First-principles data

clean Si(001)-2×1, calculated in a cell of four dimers, neutral Ge atom on Si's site, 1.18 nm² surface cell / r2SCAN+rVV10 / mean length of the Ge atom's bonds to the host (in the sixth atomic layer): 2.39 Å / mean length of the Ge atom's bonds to the host (in the ninth atomic layer): 2.39 Å
otherwise bare Si(001)-2×1 surface with a full top layer of As atoms, reaction Ge (adatom) + As (top layer) → Ge (top layer) + As (adatom) (incorporation of an adatom), surface cell area 2.36 nm² / r2SCAN+rVV10 / average bond length between the Ge adatom and the host atoms: 2.46 Å